* Mg3Rh4B2 (space group P2/m): DFT-r2SCAN elastic stiffness C11 169 GPa, elastic stiffness C12 96.4 GPa, elastic stiffness C13 115 GPa, elastic stiffness C22 323 GPa, elastic stiffness C23 64.7 GPa, elastic stiffness C33 234 GPa
* Ta5VMo6 (space group Immm): DFT-r2SCAN elastic stiffness C44 59.6 GPa, elastic stiffness C55 112 GPa, elastic stiffness C66 57.1 GPa
* LiCa3OsO6 (space group R-3c): DFT-r2SCAN elastic stiffness C11 191 GPa, elastic stiffness C12 87.8 GPa, elastic stiffness C13 57.8 GPa, elastic stiffness C33 219 GPa, elastic stiffness C44 65.6 GPa, elastic stiffness C14 1.8 GPa
* CaTi2O4 (calcium titanium oxide) (space group Cmcm): r2SCAN+U elastic stiffness C44 99.7 GPa, elastic stiffness C55 86.9 GPa, elastic stiffness C66 138 GPa
* NiPdO3 (nickel palladium oxide) (space group C2/c): r2SCAN+U (remark: elastically unstable) elastic stiffness C46 9.1 GPa
* La-Y-Mg compound LaY3Mg (space group C2/m): DFT-r2SCAN elastic stiffness C44 31.1 GPa, elastic stiffness C55 26.9 GPa, elastic stiffness C66 36.9 GPa, elastic stiffness C15 10.7 GPa, elastic stiffness C25 -3.9 GPa, elastic stiffness C35 -3.9 GPa
* SrGeV2O8 (space group C2/m): DFT-r2SCAN elastic stiffness C44 49.0 GPa, elastic stiffness C55 33.9 GPa, elastic stiffness C66 41.2 GPa, elastic stiffness C15 -24.0 GPa, elastic stiffness C25 -11.8 GPa, elastic stiffness C35 -7.2 GPa
* LaPt4B (lanthanum platinum boride) (space group P6/mmm): DFT-r2SCAN elastic stiffness C11 300 GPa, elastic stiffness C12 139 GPa, elastic stiffness C13 130 GPa, elastic stiffness C33 324 GPa, elastic stiffness C44 53.6 GPa
* GdRu2Ge2 (gadolinium ruthenium germanide) (space group I4/mmm): DFT-r2SCAN elastic stiffness C11 233 GPa, elastic stiffness C12 112 GPa, elastic stiffness C13 96.9 GPa, elastic stiffness C33 213 GPa, elastic stiffness C44 61.2 GPa, elastic stiffness C66 93.6 GPa
* Sr4S3 (space group R-3m): r2SCAN+rVV10 elastic stiffness C11 73.0 GPa, elastic stiffness C12 23.2 GPa, elastic stiffness C13 22.2 GPa, elastic stiffness C33 75.0 GPa, elastic stiffness C44 16.0 GPa, elastic stiffness C14 0.2 GPa
* Zn3TeS2 (space group Cc): DFT-r2SCAN elastic stiffness C46 -11.5 GPa
* Na2PdO3 (space group C2/m): DFT-r2SCAN elastic stiffness C11 218 GPa, elastic stiffness C12 67.2 GPa, elastic stiffness C13 59.5 GPa, elastic stiffness C22 219 GPa, elastic stiffness C23 59.8 GPa, elastic stiffness C33 163 GPa